{"formula": "Hf1 O4 Zr1", "sg": "Pc", "case": "(Sc_Hf + Hᵢ) complex, polar orthorhombic phase, Hf and Zr in alternate (001) planes, charge -2, C1 symmetry, local vibrational mode: the 3rd highest of 3", "xc": "PBEsol at r2SCAN's lattice", "harmonic wavenumber [cm-1]": 1024}
{"formula": "3C-SiC (F-43m) containing 1.5×10²¹ cm⁻³ of substitutional As_C (3.12% of the C sublattice)", "case": "periodic charge-neutral doping, pristine r2SCAN lattice constants, SOC not included", "xc": "LAK on r2SCAN geometries", "remark": "the same calculation in HSE06 missed its lab check", "optical effective mass of the electrons [m_e]": 0.372, "unscreened plasma energy [eV]": 2.37}